Simulation summary

BiKPt (P213) by r²SCAN -> ρ 7.62 g/cm3, energy of cohesion 3.31 eV per atom, total density of states (TDOS) at E_F 0.22 per eV per atom
CoO5Sr3 (P63mc) by r2SCAN+U -> ρ 4.45 g/cm3, E_hull (compound itself excluded from the hull) 42 meV/atom